Simulation summary

Compound & Case & Functional & Remark & Arrhenius activation energy at 250 °C, relative to the adsorbed state [eV] & Base-10 logarithm of the unimolecular rate constant from the adsorbed state in s⁻¹ at 250 °C & log10 of the rate constant of the reverse reaction in s⁻¹ at 250 °C & log10(r$_{fwd}$ / s⁻¹) per site at 250 °C, reverse reaction neglected \\
\hline
a-HfO$_2$ (6.7 OH/nm²) & reaction Hf(NMe2)4 → HfC8H24N4(H)* (in which the surface's O-H bond parts, with what it took from the surface in brackets; Hf(NMe2)4 = tetrakis(dimethylamido)hafnium) at a full inhibitor layer of CF3C2H4SH (bound by CF3C2H4SH + OH* → C3H4SF3* + H2O; 3.3 per nm²), lateral cell area 1.19 nm², under 10 Pa of gas & transition-state theory on optB88-vdW//r²SCAN+rVV10 & not checked against measurements; from a constrained structure, not a true saddle; one patch of a glass that a learned potential made; with estimated vibrations & 0.29 & 7.1 & 7.3 & 1.2 \\